DFT results

transition-state theory on HSE06-D3(BJ)//r²SCAN+rVV10 gives (cyclopentadienyl)tris(dimethylamido)hafnium adsorbed on a full inhibitor layer of HCOOH (bound by HCOOH + OH* → CHO2* + H2O; 4.1 per nm²) on amorphous SiO2 surface bearing 4.1 OH groups per nm² (1.45 nm² cell, gas at 10 Pa) (remark: not checked against measurements; one patch of a glass that a learned potential made; the slab has a lower form; with estimated vibrations) a log10 of the equilibrium fractional coverage by the intact molecule, ignoring reactions (250 °C) of -9.5. transition-state theory on ωB97M-V//r²SCAN+rVV10 gives bis(cyclopentadienyl)dihydridomolybdenum adsorbed on a full inhibitor layer of (dimethylamino)trimethylsilane (bound by SiMe3(NMe2) + H* → SiC3H9* + C2H7N; 2.7 per nm²), less one molecule per cell, on amorphous Al2O3 with 7.2 OH per nm² (1.11 nm² cell, gas at 10 Pa) (remark: not checked against measurements; one patch of a glass that a learned potential made; the slab has a lower form; with estimated vibrations) a log10 of the equilibrium fractional coverage by the intact molecule, ignoring reactions (250 °C) of -4.3. transition-state theory on rev-vdW-DF2//r²SCAN+rVV10 gives (cyclopentadienyl)tris(dimethylamido)hafnium adsorbed on a full inhibitor layer of pyridine (bound by pyridine → C5H4N* + ½ H2; 4.7 per nm²) on bare W(110) (1.48 nm² cell, gas at 10 Pa) (remark: not checked against measurements; with estimated vibrations) a log10 of the equilibrium fractional coverage by the intact molecule, ignoring reactions (250 °C) of -10.4. transition-state theory on optB88-vdW//r²SCAN+rVV10 predicts that bis(ethylcyclopentadienyl)ruthenium adsorbed on a full inhibitor layer of methoxytrimethylsilane (bound by SiMe3(OMe) → SiC4H11O* + ½ H2; 2.5 per nm²) on bare Ru(0001) (1.57 nm² cell, gas at 10 Pa) (remark: not checked against measurements; with estimated vibrations) has a log10 of the equilibrium fractional coverage by the intact molecule, ignoring reactions (250 °C) of -7.0.